DFT results

crystal, theory, remark, insulator density [g/cm³], insulator's optical permittivity
interface between a-Ga2Hf2O7 and InGaAs2, r²SCAN, a learned potential made the glass; this method failed its lab check, 7.171, 3.766
amorphous Ge0.6Al0.4O1.1N0.47 on 4H-SiC, r²SCAN, a learned potential made the glass, 3.638, 3.116